{"formula": "FePdSi₂Y", "sg": "No. 119", "case": "(100) facet, 11.8 Å thick", "xc": "LDA", "net magnetic moment [μB/atom]": 0.07}
{"formula": "Co₆FePd", "sg": "No. 156", "case": "(112̄0) facet, 3.8 Å thick", "xc": "PBEsol", "net magnetic moment [μB/atom]": 1.79}
{"formula": "L12 MnPd₃", "sg": "No. 221", "case": "(111) facet, 6.7 Å thick", "xc": "HSE06", "net magnetic moment [μB/atom]": 1.29}
{"formula": "Co₃Fe₃Ni", "sg": "No. 107", "xc": "BEEF-vdW", "net magnetic moment [μB/atom]": 1.94}
{"formula": "CuO₈P₂Zn₂", "sg": "No. 2", "case": "(001) facet, 6.1 Å thick", "xc": "PBEsol+SOC", "net magnetic moment [μB/atom]": 0.08}
{"formula": "Co₂PtRh", "case": "(100)-oriented film, ca. 7 Å thick, outermost cobalt exchanged for aluminum", "xc": "HSE06", "net magnetic moment [μB/atom]": 0.75}
{"formula": "F₈NiY₂", "sg": "No. 12", "xc": "LDA", "net magnetic moment [μB/atom]": 0.18}
{"formula": "PtU", "sg": "No. 166", "case": "(112̄0) facet, 4.3 Å thick", "xc": "HSE06", "net magnetic moment [μB/atom]": 1.30}
{"formula": "CoGeNiZn", "sg": "No. 216", "case": "(110) facet, 4.0 Å thick", "xc": "HSE12s", "net magnetic moment [μB/atom]": 0.46}
{"formula": "GaNiO₃", "sg": "No. 148", "xc": "HSE03", "net magnetic moment [μB/atom]": 0.20}
{"formula": "MnO₈Sb₂Sn", "sg": "No. 65", "case": "(010) facet, 6.8 Å thick", "xc": "PBEsol", "remark": "not the ground state", "net magnetic moment [μB/atom]": 0.39}
{"formula": "B1 neptunium monosulfide", "case": "(110) facet, 9.6 Å thick", "xc": "PBEsol", "net magnetic moment [μB/atom]": 2.05}
{"formula": "Fe₆Ge₄Zr", "sg": "No. 166", "case": "(0001) facet, 19.7 Å thick", "xc": "r²SCAN", "remark": "not the ground state", "net magnetic moment [μB/atom]": 1.49}
{"formula": "Ag₂BaS₄V", "sg": "No. 23", "case": "(010) facet, 7.0 Å thick", "xc": "r²SCAN", "net magnetic moment [μB/atom]": 0.12}
{"formula": "double perovskite Ca2FeOsO6", "sg": "P21/c", "case": "(010) surface, 11.0 Å film", "xc": "HSE06", "remark": "doubtful", "net magnetic moment [μB/atom]": 0.20}
{"formula": "TiMn2Ga5", "sg": "I4/mmm", "xc": "PBEsol", "net magnetic moment [μB/atom]": 0.59}
{"formula": "Pd₃Ti₄V", "sg": "No. 123", "case": "(110) facet, 4.1 Å thick", "xc": "PBEsol", "net magnetic moment [μB/atom]": 0.19}
{"formula": "CoFeNi₄", "sg": "No. 25", "xc": "PBEsol", "net magnetic moment [μB/atom]": 1.14}
{"formula": "Ni₇Pt₅", "sg": "No. 12", "xc": "PBEsol", "net magnetic moment [μB/atom]": 0.52}
{"formula": "CuMnS₆Sn₂", "sg": "No. 6", "xc": "r2SCAN+rVV10", "net magnetic moment [μB/atom]": 0.45}
{"formula": "Ru2Co", "sg": "P-6m2", "xc": "HSEsol", "net magnetic moment [μB/atom]": 0.90}
{"formula": "CoF₆KRb", "sg": "No. 216", "xc": "PBEsol", "net magnetic moment [μB/atom]": 0.11}
{"formula": "MnNi3Ga2", "sg": "P-3m1", "case": "(10-10) surface, 7.0 Å film", "xc": "HSE06", "remark": "doubtful: the cells may be in different spin or electronic states, so their differences needn't come from the stated change", "net magnetic moment [μB/atom]": 0.92}
{"formula": "InNi₂Np₂", "sg": "No. 127", "case": "(100) facet, 3.5 Å thick", "xc": "vdW-DF2", "remark": "not the ground state", "net magnetic moment [μB/atom]": 1.66}
{"formula": "AlFe₂Pd₈", "sg": "No. 12", "case": "(100) facet, 13.2 Å thick", "xc": "r²SCAN", "net magnetic moment [μB/atom]": 0.77}
{"formula": "AsCo₂LaN", "sg": "No. 63", "case": "(100) facet, 5.6 Å thick", "xc": "PBEsol", "net magnetic moment [μB/atom]": 0.04}
{"formula": "Fe₆Ni₂PdPt", "sg": "No. 99", "case": "(110) facet, 7.5 Å thick", "xc": "HSEsol", "net magnetic moment [μB/atom]": 2.12}
{"formula": "Fe₃In", "sg": "No. 194", "xc": "SOGGA", "net magnetic moment [μB/atom]": 1.73}
{"formula": "K2TlFeO4", "sg": "I-4", "xc": "N12", "remark": "not the ground state", "net magnetic moment [μB/atom]": 0.62}
{"formula": "CoRh₂", "case": "(0001)-oriented film, ~13 Å thick ({111} of the parent cubic lattice), outermost Rh replaced by Ir", "xc": "HSE12s", "net magnetic moment [μB/atom]": 1.59}
{"formula": "GdO₃Ti", "sg": "No. 62", "case": "(001) facet, 5.3 Å thick", "xc": "PBEsol", "net magnetic moment [μB/atom]": 1.26}
{"formula": "Cu2BiO4", "sg": "I41/a", "xc": "LDA", "net magnetic moment [μB/atom]": 0.00}